First-principles data

We ran derived from AMSET without the carriers' screening of phonons (r²SCAN's bands fitted to HSE06's, with spin-orbit coupling), and from the phonons' Boltzmann equation (r²SCAN) on silicon carbide (R-3m) (temperature: 300) and found that its peak figure of merit with holes at 900 K for the lattice scaled from 300 K is 0.35.

When the barium mercury telluride Ba$_{2}$HgTe$_{3}$ (Pnma) (temperature: 300) is calculated with derived from AMSET without the carriers' screening of phonons (r²SCAN's bands fitted to HSE06's, with spin-orbit coupling), and from the phonons' Boltzmann equation (r²SCAN), the peak figure of merit with holes at 900 K for the lattice scaled from 300 K is 0.62.

We ran derived from AMSET without the carriers' screening of phonons (r²SCAN's bands fitted to HSE06's, with spin-orbit coupling), and from the phonons' Boltzmann equation (r²SCAN) on tritin tetroxide (P4$_{2}$/mbc) (temperature: 300) and found that its peak figure of merit with holes at 900 K for the lattice scaled from 300 K is 0.17.

We ran derived from AMSET without the carriers' screening of phonons (r²SCAN's bands fitted to HSE06's, with spin-orbit coupling), and from the phonons' Boltzmann equation (r²SCAN+rVV10) on the lithium gallium silicide LiGa$_{6}$Si (R-3m) (temperature: 300) and found that its peak figure of merit with holes at 900 K for the lattice scaled from 300 K is 2.58.

When the cesium copper sulfide CsCu$_{3}$S$_{2}$ (P-3m1) (temperature: 300) is calculated with derived from AMSET without the carriers' screening of phonons (r²SCAN's bands fitted to HSE06's, with spin-orbit coupling), and from the phonons' Boltzmann equation (r²SCAN), the peak figure of merit with holes at 900 K for the lattice scaled from 300 K is 0.83.

We ran derived from AMSET without the carriers' screening of phonons (r²SCAN's bands fitted to HSE06's, with spin-orbit coupling), and from the phonons' Boltzmann equation (r²SCAN) on half-Heusler IrHfSb (temperature: 900, bands: hse06, carriers: holes, doping: 19) and found that its peak figure of merit with holes at 900 K for the lattice scaled from 300 K is 0.39.

When Ag2BeGeTe4 (I-4) (temperature: 300) is calculated with derived from AMSET without the carriers' screening of phonons (r²SCAN's bands fitted to HSE06's, with spin-orbit coupling), and from the phonons' Boltzmann equation (r²SCAN), the peak figure of merit with holes at 900 K for the lattice scaled from 300 K is 2.05.

We ran derived from AMSET without the carriers' screening of phonons (r²SCAN's bands fitted to HSE06's, with spin-orbit coupling), and from the phonons' Boltzmann equation (r²SCAN) on magnesium nitride (Ia-3) and found that its peak figure of merit with holes at 900 K for the lattice scaled from 300 K is 0.1.